Calculated properties

* orthorhombic ordered CsCuClI0.5Br0.5 (Amm2, #38), +1.5% axial strain in the [001] direction: GGA-PBEsol volume 30.6 Å3/atom
* Co8RhPt (P4/m): GAM magnetization M 1.62 μ_B/atom
* cubic CdSe (Fm-3m, #225), +1.2% (110) biaxial strain: PET-MAD-S 1.6 (machine-learned potential) lowest zone-center optical phonon frequency (negative if imaginary) 78.50 cm-1
* orthorhombic AlGa4In2Sb7 (Imm2, #44): PET-OMAD-S+D3(BJ) (machine-learned potential) Hill shear modulus 24.07 GPa, polycrystalline Young's modulus (Hill) 62.44 GPa, Poisson's ratio from the Hill-averaged bulk and shear moduli 0.297, HV (empirical estimate) 3.634 GPa, polycrystalline longitudinal sound velocity 3.846 km s⁻¹, transverse wave speed cT in a polycrystalline solid 2.066 km s⁻¹